First-principles data

[PET-OMat-S (machine-learned potential)] monoclinic BaSr₂CaSe₄ in P2/m, No. 10, neutral antisite calcium on the barium sublattice, 32-atom supercell, elemental reference states: ΔEf = 0.0 eV